DFT results

Calculations on the AlH(CH3)2Cl* + TaCl4* → Ta(CH3)Cl4* + AlH(CH3)Cl* step on the (110) surface of Al3Ta with Al termination with harmonic transition-state theory on r2SCAN+rVV10//rev-vdW-DF2 (remark: the same calculation in rev-vdW-DF2 missed its lab check on barriers; the saddle is only one stage's, and another may be higher; the barrier may be too low, as DFT didn't follow the whole path; DFT didn't follow the whole path) yield a log10 of the reverse reaction rate per site in s⁻¹ at unit coverages and 300 °C of -1.7.

With PBE0-D3(BJ)//ωB97X-D3(BJ), we obtain for gaseous NiF(acac) (name: (acetylacetonato)fluoronickel) (remark: the singlet is spin-contaminated, so the true gap may differ much) a S–T gap E_singlet − E_triplet (without ZPVE) of 0.38 eV.

With r2SCAN, we obtain for hydrogen replacing nitrogen in α-Si3N4 (substitutional site 2a, coordination number 3 with Si ligands, mean bond length at the site 1.73 Å) a r_min(H–Si), charge state q = -2 of 1.53 angstrom, a displacement of H from the lattice site in charge state -2 of 1.18 angstrom, a r_min(H–Si), charge state q = -4 of 1.51 angstrom and a displacement of H from the lattice site in charge state -4 of 1.44 angstrom.

Calculations on TiN (Fm-3m, cubic) (stretched equally in all directions within (100), thickness unconstrained) with r2SCAN yield a length of the most stretched Ti–N bond at 0% biaxial strain of 2.116 angstrom, a length of the most stretched Ti–N bond at 0.8% biaxial strain of 2.133 angstrom, a length of the most stretched Ti–N bond at 2% biaxial strain of 2.158 angstrom and a length of the most stretched Ti–N bond at 4% biaxial strain of 2.200 angstrom.

Calculations on the reaction Si2H6(g) + H* → SiH3* + SiH4(g) (exchange with a surface group; the molecule's Si atom bonds to the surface group's H atom, and the rest of the molecule stays on the surface) at a surface P atom on InP(001)-(2×2):H (one H on each dimer, 1.39 nm² cell) with transition-state theory on r2SCAN+rVV10 (remark: not checked against measurements) yield a log10(r/s⁻¹) per free site from the gas at 1 Torr and 400 °C of -7.8, a log10(r/s⁻¹) per free site from the gas at 1 Torr and 550 °C of -5.9, a log10(r/s⁻¹) per free site from the gas at 1 Torr and 700 °C of -4.5, a log10(k_f/s⁻¹) at 400 °C starting from the adsorbed pre-reaction complex of -0.9, a log10(k_f/s⁻¹) at 550 °C starting from the adsorbed pre-reaction complex of 1.5 and a log10(k_f/s⁻¹) at 700 °C starting from the adsorbed pre-reaction complex of 3.2.

With r2SCAN, we obtain for a Ga atom (bonded to 4 O; 3.66 Å from the defect) at interstitial H (charge +1; as a hydroxyl; nearest metals Ga at 2.3 Å, Zn at 2.4 Å, Ga at 2.5 Å, Zn at 2.7 Å and Ga at 2.9 Å) in amorphous 1:2:1 indium-gallium-zinc oxide (remark: not checked against measurements; a learned potential made the glass; without the cell's charged background, about 0.2 eV higher per unit of positive charge; with the core hole its sign may differ) an initial-state Ga 1s core-level shift (CLS) from the mean Ga binding energy in the defect-free film of 0.24 eV and an initial-state Ga 1s core-level binding energy shift relative to the same atom in the defect-free structure of 0.03 eV.

Calculations on CH3CHCH(ads) → CH3CCH(ads) + H(ads) on Si-terminated CoSi2(111) with r2SCAN+rVV10//rev-vdW-DF2 (remark: not checked against measurements) yield a reaction energy at infinite separation of the adsorbed species of -0.18 eV.

With PBEsol ΔSCF on r2SCAN+rVV10 geometries, we obtain for an F atom (in F3Si; bonded to Si, and to Ru of the surface) of reacted SiF4 (split into F3Si (on Ru) and F (on Al and Ru)) on bare RuAl(110) (coverage 1.00 per nm²) (remark: its lab check passed, but had no case like this; other products may be lower) a F 1s core-level binding energy relative to E_F (calibrated against one experimental peak) of 685.22 eV.

Calculations on a Zn atom (bonded to 4 O; 3.95 Å from the defect) at an O vacancy holding two H (charge +2; as one H on metal and a hydroxyl; the missing O was bonded to 2 In and 2 Ga; nearest metals Ga at 1.8 Å, Ga at 2.2 Å, In at 2.4 Å, In at 2.5 Å and Zn at 3.5 Å) in amorphous 4:2:3 indium-gallium-zinc oxide with LAK on r2SCAN geometries (remark: such values missed their lab check; a learned potential made the glass) yield a ⁶⁷Zn quadrupole coupling C_Q (eQV_zz/h) of 19.8 MHz.

Calculations on R3m-phase InGaZnO4 doped on the Zn site at Be/(Be + Zn) = 11.1 at.% (1.4×10²¹ Be atoms/cm³) (crystal with separate Ga and Zn layers, neutral dopants in a periodic supercell, undoped r2SCAN lattice parameters, without SOC) with TASK on r2SCAN geometries (remark: not checked against measurements) yield a ΔE_V on doping (host-core aligned) of -0.076 eV, a VBM spectral weight of 83 %, a Be character of the VBM of 0.1 %, an E_C(doped) − E_C(undoped) with the host cores aligned of 0.010 eV, a band-unfolding weight of the CBM state of 99 % and a beryllium character of the conduction band edge of 0.5 %.

With ωB97M-V//ωB97X-D3(BJ), we obtain for gaseous Mo(CH2SiH2CH2SiH2N(CH3)2)(N(CH3)2)3 a singlet–triplet splitting E(T) − E(S) of 12.0 kJ mol⁻¹.

Calculations on a 2-atom Ti cluster on Ru(0001), with a full layer of H in fcc hollows (best structure found, including reacted configurations) with PBEsol (remark: the same calculation in r2SCAN+rVV10 missed its lab check; it reacts with the surface, and a lower structure may well be missing) yield an energy gain per atom on clustering of isolated adatoms (positive if clustering is favourable) of 0.36 eV, an energy per atom above the bulk-metal reference of -0.28 eV and an E_b = (E_slab + n E_atom − E_cluster/slab)/n of 6.11 eV.

With r2SCAN+rVV10, we obtain for a free-standing (010) film of 7 cation layers cut from polar orthorhombic (Pca21) ZrO2 (polar axis c, bare) (remark: not checked against measurements; the k-mesh can miss a band edge) an ionisation energy on the higher-vacuum-level side of 7.35 eV, an ionization energy (IE) on the side with the lower vacuum energy of 7.22 eV, an EA (higher-vacuum-level surface) of 3.53 eV, an electron affinity (EA) on the lower-vacuum-level side of 3.40 eV and a calculated energy gap (counting any surface states) of 3.8 eV.

With B2GP-PLYP-D3(BJ)//ωB97X-D3(BJ), we obtain for the gas-phase ion-pair formation e⁻ + Hf(NEtMe) → Hf⁺ + NEtMe⁻ + e⁻ (remark: not checked against measurements; an atom's spin-orbit lowering may be too small) a 0 K thermochemical limit for the reaction of 9.93 eV.

With harmonic transition-state theory on rev-vdW-DF2, we obtain for SiHF* → SiH* + F* on Ir(111) (remark: this method missed its lab check on barriers) a log10 of the forward rate constant in s⁻¹ at 200 °C of 0.5, a log10 of the forward rate constant in s⁻¹ at 300 °C of 2.6, a log10 of the forward rate constant in s⁻¹ at 400 °C of 4.1 and a log10 of the reverse reaction rate per site in s⁻¹ at unit coverages and 300 °C of 12.2.

Calculations on the aqueous cleavage of the Si-O bond of SiF3-OSi(NH2)3 (a cluster model of silicon oxynitride) by HF (3 further explicit waters, etchant at 1 mol/L, associative path) with ωB97M-V/SMD//B3LYP-D4 (remark: this method missed its lab check) yield an electronic energy change from the separated reactants to the fourth transition state (transfer of hydrogen) of -84.5 kJ mol⁻¹, an E_rel of intermediate 4 (adduct, electronic energy, zero at isolated reactants) of -95.7 kJ mol⁻¹, an electronic energy of TS5 (Si–O bond cleavage) relative to the separated reactants of -92.2 kJ mol⁻¹ and a product complex (PC) electronic energy relative to infinitely separated reactants of -111.3 kJ mol⁻¹.

With HSE06, we obtain for wz-AlN:Zn,Hf with 12.5% Zn and 12.5% Hf as percentages of all cation sites (fully relaxed, single Al36Zn6Hf6N48 SQS, single domain) (remark: the same calculation in r2SCAN+rVV10 missed its lab check) a d33 piezoelectric coefficient of 12.3 pm/V, a d31 piezoelectric coefficient of -4.6 pm/V, a d15 piezoelectric coefficient of -2.7 pm/V and a d33,f with in-plane substrate clamping, along c of 8.10 pm/V.

With r2SCAN, we obtain for Na on Ba's site in tetragonal BaTiO3 (P4mm) (remark: the perfect host is probably unstable at 0 K) a Bader charge on Na for defect charge state q = +1 of 0.90 e and a Bader charge on Na for defect charge state q = -1 of 0.90 e.

Calculations on the gas-phase dissociative electron attachment e⁻ + SiH2(NCMe) → SiH(NCMe)⁻ + H (NCMe: acetonitrile) with CCSD(T)//ωB97X-D3(BJ) (remark: not checked against measurements) yield a 0 K thermochemical limit for the reaction of 1.92 eV.

With r2SCAN+rVV10//rev-vdW-DF2, we obtain for CuAl2(301) surface (I4/mcm, tetragonal) (outer planes as cut: Cu/Al/Al/Cu at depths of 0.0/0.4/0.5/0.9 Å, axes: 6.0 × 6.0 × 4.9 Å) (remark: not checked against measurements; in this method the crystal is unstable against its neighbouring phases) an E_surf (at mid-range chemical potentials) of 1.7 J/m².

With r2SCAN+rVV10, we obtain for one Ta atom on free-standing monolayer 1T-TiS2 with one S vacancy in the upper face (where it lands from above) (remark: this method missed its lab check; the atom pulls one of the sheet's from its place) an out-of-plane position relative to the sheet centre plane of 2.23 angstrom.

Calculations on the gas-phase reaction SiMe3(nBu) → SiHMe3 + C4H8 (C4H8: 1-butene) with PBE0-D3(BJ) yield an imaginary frequency of the transition state (absolute value) of 626 cm^-1, a breaking C-H bond length in the transition state of 1.743 angstrom, a breaking Si-C bond length in the transition state of 2.318 angstrom and a length of the incipient Si-H bond at the first-order saddle point of 1.618 angstrom.

With LAK on r2SCAN geometries, we obtain for an O atom (bonded to 2 In and 1 Ga; 3.10 Å from the defect) at an O vacancy (charge +2; the missing O was bonded to 1 In, 1 Ga and 1 Zn; nearest metals In at 2.2 Å, Zn at 2.2 Å, Ga at 2.8 Å, Zn at 3.1 Å and In at 3.5 Å) in amorphous InGaZnO4 of low density (5.24 g/cm³) (remark: such values missed their lab check; a learned potential made the glass; includes a lasting rearrangement of the glass) a ¹⁷O quadrupole coupling constant (C_Q) of 4.94 MHz.

With HSE06-D3(BJ)//r2SCAN+rVV10, we obtain for the reaction Cu* + Cl* + C2H6(g) → Cu(C2H5)* + HCl(g) at a top Cu atom (originally bonded to 4 Cl) on (001) CuCl2 surface (cell area 1.67 nm²) (remark: not checked against measurements; a lower magnetic state may exist; a state may be metastable; an electron also moves, which the equation doesn't show; its electronic state is in doubt) a reaction energy of the ligand's uptake of 1.95 eV.